Task: estimate the HSE06 result for ordered Ga0.6Al0.4As [I-4m2] (on the lattice of Ga3Al2P5).
Answer: calculated E_g^dir 2.026 eV
Experiment gives Ga0.6Al0.4As (alloy, F-43m) a band gap of 1.92 eV (film, 296 K, band-edge photoluminescence peak energy, composition by AES).